Computed values

* TaN (P-6m2), V impurity, rich limits from the elemental reference phases or the onset of spontaneous vacancy formation, neglecting secondary compound phases: optB86b-vdW on r2SCAN geometries (remark: not checked against measurements) equilibrium interstitial diffusion activation energy Q in the Ta-rich limit, measured from its lowest-energy site 11.84 eV, equilibrium interstitial diffusion activation energy Q in the N-rich limit, measured from its lowest-energy site 14.51 eV
* MoN (Pnma), dissolved Pt, rich limits set by the pure elements or spontaneous vacancies, ignoring other compounds: RPBE on r2SCAN geometries (remark: not checked against measurements; the perfect host can distort, which makes this less sure; this route is in doubt) equilibrium interstitial diffusion activation energy Q in the Mo-rich limit, measured from its lowest-energy site 6.44 eV, equilibrium interstitial diffusion activation energy Q in the N-rich limit, measured from its lowest-energy site 6.88 eV
* ZrN (Fm-3m), Mg impurity, rich limits from the elemental reference phases or the onset of spontaneous vacancy formation, neglecting secondary compound phases: DFT (r2SCAN) (remark: not checked against measurements) equilibrium interstitial diffusion activation energy Q in the Zr-rich limit, measured from its lowest-energy site 9.61 eV, equilibrium interstitial diffusion activation energy Q in the N-rich limit, measured from its lowest-energy site 11.83 eV
* TiSi (Pnma), Mg impurity, rich limits from the elemental reference phases or the onset of spontaneous vacancy formation, neglecting secondary compound phases: DFT (r2SCAN) (remark: not checked against measurements) equilibrium interstitial diffusion activation energy Q in the Ti-rich limit, measured from its lowest-energy site 6.28 eV, equilibrium interstitial diffusion activation energy Q in the Si-rich limit, measured from its lowest-energy site 6.56 eV
* V2N (P-31m), dissolved Os, rich limits set by the pure elements or spontaneous vacancies, ignoring other compounds: RPBE on r2SCAN geometries (remark: not checked against measurements) equilibrium interstitial diffusion activation energy Q in the V-rich limit, measured from its lowest-energy site 5.07 eV, equilibrium interstitial diffusion activation energy Q in the N-rich limit, measured from its lowest-energy site 6.34 eV
* IrSi (Pnma), Al impurity, rich limits from the elemental reference phases or the onset of spontaneous vacancy formation, neglecting secondary compound phases: RPBE on r2SCAN geometries (remark: not checked against measurements) equilibrium interstitial diffusion activation energy Q in the Ir-rich limit, measured from its lowest-energy site 2.78 eV, equilibrium interstitial diffusion activation energy Q in the Si-rich limit, measured from its lowest-energy site 2.64 eV
* TiB2 (P6/mmm), dissolved Li, rich limits set by the pure elements or spontaneous vacancies, ignoring other compounds: optB86b-vdW on r2SCAN geometries (remark: not checked against measurements; may not be converged with the cell's size; this route is in doubt) equilibrium interstitial diffusion activation energy Q in the Ti-rich limit, measured from its lowest-energy site 3.41 eV, equilibrium interstitial diffusion activation energy Q in the B-rich limit, measured from its lowest-energy site 6.70 eV
* NbN (P-6m2), Re impurity, rich limits from the elemental reference phases or the onset of spontaneous vacancy formation, neglecting secondary compound phases: RPBE on r2SCAN geometries (remark: not checked against measurements) equilibrium interstitial diffusion activation energy Q in the Nb-rich limit, measured from its lowest-energy site 10.43 eV, equilibrium interstitial diffusion activation energy Q in the N-rich limit, measured from its lowest-energy site 12.34 eV
* Ta (P42/mnm), Cr impurity: optB86b-vdW on r2SCAN geometries (remark: the same calculation in r2SCAN missed its lab check) Q_int (equilibrium, from the most stable site) 3.49 eV
* Nb2N (P-31m), Pd impurity, rich limits from the elemental reference phases or the onset of spontaneous vacancy formation, neglecting secondary compound phases: PBEsol on r2SCAN geometries (remark: not checked against measurements; a lower, disordered structure isn't counted; this route is in doubt) equilibrium interstitial diffusion activation energy Q in the Nb-rich limit, measured from its lowest-energy site 3.96 eV, equilibrium interstitial diffusion activation energy Q in the N-rich limit, measured from its lowest-energy site 5.57 eV
* Ta2C (P-3m1), Mg impurity, rich limits from the elemental reference phases or the onset of spontaneous vacancy formation, neglecting secondary compound phases: PBEsol on r2SCAN geometries (remark: not checked against measurements) equilibrium interstitial diffusion activation energy Q in the Ta-rich limit, measured from its lowest-energy site 7.63 eV, equilibrium interstitial diffusion activation energy Q in the C-rich limit, measured from its lowest-energy site 8.63 eV
* Ti2N (P42/mnm), Rh impurity, rich limits from the elemental reference phases or the onset of spontaneous vacancy formation, neglecting secondary compound phases: RPBE on r2SCAN geometries (remark: not checked against measurements) equilibrium interstitial diffusion activation energy Q in the Ti-rich limit, measured from its lowest-energy site 1.93 eV, equilibrium interstitial diffusion activation energy Q in the N-rich limit, measured from its lowest-energy site 3.70 eV
* VN (P-6m2), dissolved Cd, rich limits set by the pure elements or spontaneous vacancies, ignoring other compounds: optB86b-vdW on r2SCAN geometries (remark: not checked against measurements; a structure wasn't relaxed in its final electronic state) equilibrium interstitial diffusion activation energy Q in the V-rich limit, measured from its lowest-energy site 10.22 eV, equilibrium interstitial diffusion activation energy Q in the N-rich limit, measured from its lowest-energy site 12.95 eV
* Ni3Si (Pm-3m), Co impurity, rich limits from the elemental reference phases or the onset of spontaneous vacancy formation, neglecting secondary compound phases: RPBE on r2SCAN geometries (remark: not checked against measurements) equilibrium interstitial diffusion activation energy Q in the Ni-rich limit, measured from its lowest-energy site 3.38 eV, equilibrium interstitial diffusion activation energy Q in the Si-rich limit, measured from its lowest-energy site 3.95 eV
* WC (P-6m2), Rh impurity, rich limits from the elemental reference phases or the onset of spontaneous vacancy formation, neglecting secondary compound phases: RPBE on r2SCAN geometries (remark: not checked against measurements) equilibrium interstitial diffusion activation energy Q in the W-rich limit, measured from its lowest-energy site 9.29 eV, equilibrium interstitial diffusion activation energy Q in the C-rich limit, measured from its lowest-energy site 9.70 eV
* NbSi2 (P6222), Re impurity, rich limits from the elemental reference phases or the onset of spontaneous vacancy formation, neglecting secondary compound phases: optB86b-vdW on r2SCAN geometries (remark: not checked against measurements) equilibrium interstitial diffusion activation energy Q in the Nb-rich limit, measured from its lowest-energy site 4.29 eV, equilibrium interstitial diffusion activation energy Q in the Si-rich limit, measured from its lowest-energy site 5.89 eV
* Ni2Si (Pnma), Cu impurity, rich limits from the elemental reference phases or the onset of spontaneous vacancy formation, neglecting secondary compound phases: optB86b-vdW on r2SCAN geometries (remark: not checked against measurements) equilibrium interstitial diffusion activation energy Q in the Ni-rich limit, measured from its lowest-energy site 4.23 eV, equilibrium interstitial diffusion activation energy Q in the Si-rich limit, measured from its lowest-energy site 3.91 eV